Simulation summary

When a Zn atom (neighbours O at 1.90, 1.98, 1.99 and 2.20 Å; nearest metal Zn at 3.06 Å; 2.6 Å from the defect) at interstitial H (charge +1; as a hydroxyl; nearest metals Zn at 2.6 Å, In at 2.6 Å, In at 2.7 Å, Zn at 2.9 Å and Zn at 3.1 Å) in low-density amorphous structure of InGaZnO₄ at 5.24 grams per cubic centimetre is calculated with HSE06 ΔSCF on r²SCAN geometries (remark: not checked against measurements; a learned potential made the glass; without the cell's charged background, about 0.2 eV higher per unit of positive charge), the XPS chemical shift ΔEb of the Zn 2p level relative to its mean in the defect-free film is 0.32 eV.